Computed values

Formula & Case & Functional & Remark & Polarization reversal barrier [meV per formula unit] & Energy difference between the reversed and initial states at fixed dopant positions [meV per formula unit] & Half the switched polarization along c [μC/cm2] \\
\hline
In-La co-doped wurtzite AlN with 4.17% In and 4.17% La on the cation sites & zero stress, one Al$_{44}$In$_{2}$La$_{2}$N$_{48}$ SQS supercell, coherent switching path through the planar layered-hexagonal structure & r²SCAN+rVV10 & not checked against measurements & 274.7 & 1.2 & 129.8 \\